DFT-r2SCAN predicts that Sc4GeSe3 (space group No. 13) ((001) biaxial strain, ε = -2%) has a lattice parameter a of 6.604 Å, a cell length b of 7.617 Å, a unit-cell edge length c of 6.800 Å, a density ρ of 5.020 g/cc, an average nearest-neighbor distance of 2.671 Å and a shortest Sc nearest-neighbour distance of 2.633 Å.
rVV10 gives C5H3Br2N (space group No. 42) (remark: doubtful) an electron effective mass m* of 2.30 m0.